{"compound": "moly disulfide", "system": "primary knock-on molybdenum atom, 2H polytype, bonded to 6 S, 150-atom cell at 0 K, at r2SCAN+rVV10's lattice, kicked about 3° off the line of one of its bonds, towards that neighbour, 3° from pointing at a bonded neighbour, 130° from the c axis, on a line that passes 0.1 Å from the S atom 2.4 Å ahead, one trajectory after a recoil of 17.2 eV", "method": "r²SCAN molecular dynamics", "distance between the recoiling atom and its original site 67.49 fs into the recoil [Å]": 1.68, "distance between the recoiling atom and its original site 103.96 fs into the recoil [Å]": 2.13, "distance between the recoiling atom and its original site 151.62 fs into the recoil [Å]": 2.46, "distance between the recoiling atom and its original site 231.18 fs into the recoil [Å]": 2.08, "distance between the recoiling atom and its original site 342.65 fs into the recoil [Å]": 1.65}
{"compound": "carborundum", "space_group": "No. 216", "system": "primary knock-on carbon atom, primary knock-on atom with 4 bonds to Si, given 24.8 eV of kinetic energy roughly 3° from [110], 33° from head-on with a bonded neighbor, aimed 0.2 Å wide of the C atom 3.1 Å ahead, one 184-atom simulation at 0 K", "method": "r²SCAN molecular dynamics", "distance between the recoiling atom and its original site 23.71 fs into the recoil [Å]": 2.75, "distance between the recoiling atom and its original site 35.97 fs into the recoil [Å]": 3.56, "distance between the recoiling atom and its original site 54.97 fs into the recoil [Å]": 4.00, "distance between the recoiling atom and its original site 81.02 fs into the recoil [Å]": 3.91, "distance between the recoiling atom and its original site 121.04 fs into the recoil [Å]": 2.98, "distance between the recoiling atom and its original site 181.61 fs into the recoil [Å]": 2.10}
{"compound": "carbon", "space_group": "No. 227", "system": "primary knock-on carbon atom, one simulation of a primary knock-on atom with 4 bonds to carbon, 0 K cell of 184 atoms, launched with 35.7 eV roughly 3° off [111] and 3° from head-on toward a bonded neighbor, launch line passing 0.1 Å from the carbon atom 1.5 Å ahead", "method": "r²SCAN molecular dynamics", "distance between the recoiling atom and its original site 2.45 fs into the recoil [Å]": 0.55, "distance between the recoiling atom and its original site 3.79 fs into the recoil [Å]": 0.75, "distance between the recoiling atom and its original site 5.23 fs into the recoil [Å]": 0.80, "distance between the recoiling atom and its original site 7.05 fs into the recoil [Å]": 0.75, "distance between the recoiling atom and its original site 11.37 fs into the recoil [Å]": 0.48, "distance between the recoiling atom and its original site 16.95 fs into the recoil [Å]": 0.17}
{"compound": "elemental silicon", "space_group": "No. 227", "system": "primary knock-on silicon atom, primary knock-on atom with 4 bonds to Si, given 20.6 eV of kinetic energy along [-0.17 -0.23 1], 39° from head-on with a bonded neighbor, aimed 1.5 Å wide of the Si atom 1.8 Å ahead, one 144-atom simulation at 0 K", "method": "r²SCAN molecular dynamics", "distance between the recoiling atom and its original site 37.35 fs into the recoil [Å]": 3.28, "distance between the recoiling atom and its original site 56.64 fs into the recoil [Å]": 3.89, "distance between the recoiling atom and its original site 84.35 fs into the recoil [Å]": 4.00}
{"compound": "hafnium(IV) oxide", "system": "primary knock-on oxygen atom, baddeleyite structure, monoclinic angle β = 99°, a < b < c, 0 K, cell size 192 atoms, knock-on atom 4-coordinated by hafnium, initial kinetic energy 20.6 eV, directed about 3° from [-100] and 43° from one of its outward bond vectors, recoil axis offset 1.2 Å from the oxygen atom 2.2 Å ahead, single simulation", "method": "r²SCAN molecular dynamics", "remark": "may be off, as a trajectory didn't conserve energy well", "distance between the recoiling atom and its original site 27.9 fs into the recoil [Å]": 2.58, "distance between the recoiling atom and its original site 43.04 fs into the recoil [Å]": 3.05, "distance between the recoiling atom and its original site 62.96 fs into the recoil [Å]": 3.01, "distance between the recoiling atom and its original site 92.31 fs into the recoil [Å]": 3.21, "distance between the recoiling atom and its original site 140.56 fs into the recoil [Å]": 3.43, "distance between the recoiling atom and its original site 208.06 fs into the recoil [Å]": 3.65}
{"compound": "trisilicon tetranitride", "system": "primary knock-on silicon atom, β-Si3N4 structure, bonded to 4 N, 182-atom cell at 0 K, kicked along [0.18 -0.36 0.18 -1], 49° from pointing at a bonded neighbour, on a line that passes 0.8 Å from the Si atom 4.1 Å ahead, one trajectory after a recoil of 67.5 eV", "method": "r²SCAN molecular dynamics", "distance between the recoiling atom and its original site 36.44 fs into the recoil [Å]": 3.73, "distance between the recoiling atom and its original site 55.31 fs into the recoil [Å]": 3.93, "distance between the recoiling atom and its original site 82.74 fs into the recoil [Å]": 3.95, "distance between the recoiling atom and its original site 122.69 fs into the recoil [Å]": 3.98, "distance between the recoiling atom and its original site 184.51 fs into the recoil [Å]": 4.03, "distance between the recoiling atom and its original site 277.1 fs into the recoil [Å]": 4.46}
{"compound": "SiGe", "space_group": "F-43m", "system": "recoiling Ge atom, bonded to 4 Si, 144-atom cell at 0 K, kicked about 3° off [110], 33° from pointing at a bonded neighbour, on a line that passes 0.2 Å from the Ge atom 3.9 Å ahead, one trajectory after a recoil of 27.1 eV", "method": "r²SCAN molecular dynamics", "distance between the recoiling atom and its original site 58.26 fs into the recoil [Å]": 2.89, "distance between the recoiling atom and its original site 88.98 fs into the recoil [Å]": 3.39, "distance between the recoiling atom and its original site 132.22 fs into the recoil [Å]": 3.95}
{"compound": "aluminum(III) oxide", "system": "primary knock-on aluminum atom, corundum lattice, 190-atom box at 0 K, 29.7 eV transferred to an atom with 6 bonds to O, knocking it away from a bond partner roughly 3° off their bond line, 14° from heading straight at a bonded atom, inclined 61° to the c-axis, O atom 1.9 Å ahead lying 0.5 Å off the initial line of flight, single simulation", "method": "r²SCAN molecular dynamics", "distance between the recoiling atom and its original site 3.92 fs into the recoil [Å]": 0.56, "distance between the recoiling atom and its original site 4.76 fs into the recoil [Å]": 0.67, "distance between the recoiling atom and its original site 7.77 fs into the recoil [Å]": 0.98, "distance between the recoiling atom and its original site 10.79 fs into the recoil [Å]": 1.15, "distance between the recoiling atom and its original site 16.36 fs into the recoil [Å]": 1.36, "distance between the recoiling atom and its original site 25.21 fs into the recoil [Å]": 1.62}